First-principles data

## a 4-atom W cluster on bare TiC(100), lowest form found, unreacted with the surface
RPBE results
remark: the same calculation in r2SCAN+rVV10 missed its lab check
cluster binding energy per atom vs. separated adatoms on the surface (positive = bound): 1.16 eV
E_form per atom (vs. bulk metal): 1.91 eV
per-atom atomisation energy of the adsorbed cluster into gas-phase atoms, leaving the clean slab: 5.74 eV
splitting energy into 2-atom + 2-atom adsorbed clusters: 3.75 eV

## Ru_5 on single-layer MoS2, most stable cluster geometry obtained, surface reaction not included
r2SCAN+rVV10 results
remark: this method missed its lab check
cluster binding energy per atom vs. separated adatoms on the surface (positive = bound): 1.18 eV
dissociation energy for loss of one atom as an isolated adatom: 1.50 eV
E_form per atom (vs. bulk metal): 2.65 eV
per-atom atomisation energy of the adsorbed cluster into gas-phase atoms, leaving the clean slab: 4.02 eV